When hexagonal Ni3GeSi (P-6m2) is calculated with mBEEF (remark: doubtful: it includes the strain energy of another functional's geometry), the formation energy from the elements is -0.4 eV atom⁻¹. When orthorhombic OsGa2 (Fddd) is calculated with WC (remark: doubtful: it includes the strain energy of another functional's geometry), the formation energy from the elements is -0.2 eV atom⁻¹. We ran LDA on the (101) tetragonal PdAuIn4 surface (P4/mmm) (14.9 Å film) and found that its computed band gap is 0.0 eV. When Sb at the Si position in tetragonal BeAg2SiS4 (I-4) (1 in 5) is calculated with HISS (remark: doubtful), the computed largest energy gap near the Fermi level is 1.301 eV. We ran TM on tetragonal V2MoGe2 (P4/mbm) and found that its cell volume per atom is 14 Å³ per atom. We ran PBEsol on In at the Ga position in tetragonal Y2ScGa2 (P4/mbm) (1 in 12) and found that its density of states N(E) averaged over approximately E_F ± 0.4 eV is 1.038 states/eV per atom. We ran r2SCAN+SOC on the (110) surface of Sr3MgIn2 (P4/mmm) (8.6 Å film) and found that its E_vac − E_F is 3.1 eV. When a neutral Ni vacancy (14-fold site) in RuPt2Ni2Al5 (P4mm) (40-atom cell) is calculated with r2SCAN, the mean radial shift ⟨Δr⟩ of the defect's first neighbours (negative if inward) is -0.016 Å and the maximum displacement of a host atom from its unrelaxed position is 0.080 Å. When Al substituting for Zn (site 5 of 6) in Zn6STe5 (Pm) (1 in 12) is calculated with HSE06, the computed largest energy gap near the Fermi level is 1.634 eV and the computed HOMO-LUMO energy gap ΔE_HL is 0.000 eV. We ran LDA on F at the O position in trigonal Na2SO3 (P-3) (1 in 18) (remark: doubtful) and found that its computed largest energy gap near the Fermi level is 2.317 eV. When the (11-20) trigonal CaScCu2Ge2 surface (P-3m1) (8.4 Å film) is calculated with vdW-DF3-opt1, the density of states N(E) averaged over approximately E_F ± 0.2 eV is 0.481 states/eV per atom. We ran HSE06 on the (110) surface of ZrNbMn2 (Fm-3m) (8.7 Å film) and found that its density of states N(E) averaged over approximately E_F ± 0.2 eV is 0.551 states/eV per atom, its spin polarisation in the vicinity of the Fermi level is -26.67 % and its largest local magnetic moment (spin contribution) is 3.921 Bohr magnetons. When monoclinic Ge2Si13C (Cm) is calculated with PBEsol, the a is 16.39 Å, the unit-cell parameter b is 3.761 Å and the unit-cell edge length c is 12.52 Å. We ran r2SCAN+D3(BJ) on a freestanding sheet of monoclinic HfTaS2Se2 (C2/m) (1 layer) and found that its average distance from each atom to its closest neighbor is 2.532 Å, its thickness between the outermost atoms is 3.303 Å, its a is 3.545 Å and its unit-cell parameter b is 6.166 Å. We ran LDA+U on a (100) film of LaRhPdP2 (about 8 Å thick (on the ordered crystal's own axes), with Y for the outermost La) and found that its E_vac − E_F is 4.6 eV. We ran HSEsol on the (10-10) hexagonal Sc3PtGa5 surface (P-62m) (11.4 Å film) and found that its density of states N(E) averaged over approximately E_F ± 0.2 eV is 0.401 states/eV per atom.